Calculated properties

At the r2SCAN level, SmCrS3 (Pnma) (remark: 4f levels left out; 4f moments left out) shows a linear pressure coefficient of Eg of -5.7 meV/GPa, a computed dE_g/d ln V of 0.54 eV, a computed hydrostatic deformation potential of the lowest direct gap (dE/d ln V) of 0.54 eV, a volume dependence of the magnetic moment, ∂ln m/∂ln V of 0.31 and an inverse volume compressibility of 94.7 GPa.
According to r2SCAN, Mg₂VRh₃ (P4/mmm, tetragonal) has a mean Bader charge on magnesium atoms of 1.58 e, a mean Bader charge on vanadium atoms of 1.22 e and a mean Bader charge on rhodium atoms of -1.46 e.
At the r2SCAN+U+rVV10 level, Rb₂CrCl₄F₂ (Fmmm, orthorhombic) shows a TN of 3.1 K, a MFA critical temperature Tc of 5.1 K, a ΘCW of -5.5 K, a magnon bandwidth W of 1.4 meV, a highest magnon speed of 1.0 km s⁻¹ and a smallest spin wave velocity of 0.19 km s⁻¹.
According to r2SCAN shifted to the HSE06 gap, BaAlNpO6 (P312) has a RI at 589 nm (polarization ⊥ c) of 2.14 and a real part of the refractive index for E ∥ c at 589 nm of 1.99.
Experiment gives LiNbO3 (R3c) an optical gap of 3.85 eV (single crystal, congruent composition, absorption edge at 322 nm). At the HSE06 level, LiNbO3 (P21/c) shows a computed bandgap of 4.89 eV.
At the r2SCAN+U level, SrGdCrO4 (I4mm) shows a largest sphere-integrated spin magnetic moment of 6.85 μB.
According to r2SCAN, Cu₃RuO₆ (R3̄, rhombohedral) has a cell volume per atom of 10.1 Å³/atom.
According to r2SCAN, CaY₂Ir₂ (P4/mbm, tetragonal) has a real relative permittivity (n² − k²) at 633 nm of -2.1 and an imaginary part of the dielectric function at 633 nm of 19.